compound	case	functional	remark	result
loss of one H atom from adsorbed CH$_3$OH to the Ru(0001) surface, leaving CH$_3$O* and H*, at a CH$_2$CHCH$_2$ precoverage of 2.9 per nm²	1.02 nm² surface supercell	r²SCAN+rVV10//rev-vdW-DF2	the same calculation in rev-vdW-DF2 missed its lab check on clean surfaces' barriers	E$_a$ from the adsorbed reactant 0.50 eV; transition-state energy relative to the separately adsorbed products 1.45 eV
reaction Cu(dmap)2* → Cu(dmap)* + dmap* on Al-terminated θ-CuAl2(001) precovered with 2.7 C2H5 per nm²	1.83 nm² cell, dmap: 1-dimethylamino-2-propoxide	rev-vdW-DF2	this method missed its lab check on clean surfaces' barriers; the surface itself rearranges; an adsorbed state may be short-lived; the saddle has no imaginary mode on a rigid slab	E$_a$ from the adsorbed reactant 0.04 eV
reaction CoCp(CO)2* → Co(CO)2* + (Cp)* on Si-terminated CoSi2(111) precovered with 2.0 (Cp) per nm²	1.49 nm² surface supercell	optB88-vdW//rev-vdW-DF2	the same calculation in rev-vdW-DF2 missed its lab check on clean surfaces' barriers; the layer rearranges into a higher form than its reference, and a lower one may exist; the search may have missed a lower arrangement of the layer; DFT didn't follow the whole path	E$_a$ from the adsorbed reactant 1.06 eV
the reaction Ir(CH2CHCH2)(CO)3* → Ir(CH2CHCH2)(CO)2* + CO* on Ir(111) precovered with 5.6 CO per nm²	1.61 nm² cell	rev-vdW-DF2	this method missed its lab check on clean surfaces' barriers; a bond is so stretched that an adsorbate may be little more than its pieces; a ligand is bound by another atom than usual; an adsorbed state may be short-lived; the barrier may be far too high, as the path may not begin at the reactant's lowest pose	E$_a$ from the adsorbed reactant 0.89 eV
the reaction Ru(CH2C(CH)CH2)(CO)3* → Ru(CO)3* + CH2C(CH)CH2* on Al/Ru-terminated RuAl(110)	-	RPBE//rev-vdW-DF2	a ligand is bound by another atom than usual; the barrier may be far too high, as the path may not begin at the reactant's lowest pose	E$_a$ from the adsorbed reactant 0.66 eV
reaction SiH2Cl2* → SiHCl2* + H* on Si-terminated PtSi(011) (axes b < a < c) precovered with 4.4 PF3 per nm²	1.58 nm² surface supercell	r²SCAN+rVV10//rev-vdW-DF2	the same calculation in rev-vdW-DF2 missed its lab check on clean surfaces' barriers; the layer has a lower arrangement that the search missed; the barrier may be too high, as the path starts above the reactants' lowest state; the layer rearranges into a higher form than its reference, and a lower one may exist; the search may have missed a lower arrangement of the layer	E$_a$ from the adsorbed reactant 0.78 eV; energy of the activated complex relative to the reactant in the gas phase 0.49 eV; change in transition-state energy from the clean surface, with both energies relative to the gas 0.59 eV
reaction Hf(HCl)(NH2)CpCl* → Hf(NH2)CpCl* + HCl* on Hf/N-terminated HfN(100)	-	r²SCAN+rVV10//rev-vdW-DF2	the same calculation in rev-vdW-DF2 missed its lab check; a reactant or product has no intact minimum	E$_a$ from the adsorbed reactant 0.13 eV
reaction Ni(CH2CHCH2)(Cp)* → Ni(Cp)* + CH2CHCH2* on Ni/Si-terminated NiSi(010) (axes b < a < c)	-	r²SCAN+rVV10//rev-vdW-DF2	the same calculation in rev-vdW-DF2 missed its lab check	E$_a$ from the adsorbed reactant 0.03 eV; energy of the activated complex relative to the reactant in the gas phase -3.06 eV
elementary step SiH$_3$N(CH$_3$)$_2$* → N(CH$_3$)$_2$* + SiH$_3$* on the Si-terminated tetragonal WSi$_2$(112) slab bearing 18.5 W per nm²	1.24 nm² surface supercell	r²SCAN+rVV10//rev-vdW-DF2	the same calculation in rev-vdW-DF2 missed its lab check on clean surfaces' barriers; a pose with a barely broken bond is lower; an adsorbed state may be short-lived; it may split as it lands; the barrier may be too high, as the path starts above the reactants' lowest state; the layer is metastable; further bonds break past the saddle	E$_a$ from the adsorbed reactant 1.08 eV
Al(C$_2$H$_5$)Cl$_2$* → Al(C$_2$H$_5$)Cl* + Cl* on the Al-terminated NiAl(100) surface	-	RPBE//rev-vdW-DF2	-	E$_a$ from the adsorbed reactant 0.21 eV; energy of the activated complex relative to the reactant in the gas phase -1.48 eV
surface reaction MoOCl$_4$* → MoCl$_4$* + O* on silicon-terminated tetragonal MoSi$_2$(112) precovered with 3.2 N(CH$_3$)$_2$/nm²	1.24 nm² surface supercell	RPBE//rev-vdW-DF2	only an estimate, as no saddle converged	E$_a$ from the adsorbed reactant 0.47 eV; energy of the activated complex relative to the reactant in the gas phase 0.18 eV
dissociation of adsorbed SiCl$_4$ into SiCl$_3$* and Cl* on Si-terminated TaSi$_2$(10-12) bearing 6.5 CH$_3$ per nm²	1.53 nm² surface supercell	RPBE//rev-vdW-DF2	the surface itself rearranges; the barrier may be too low, as DFT didn't follow the whole path; the reactant is unbound in this method, so this means little	E$_a$ from the adsorbed reactant 1.29 eV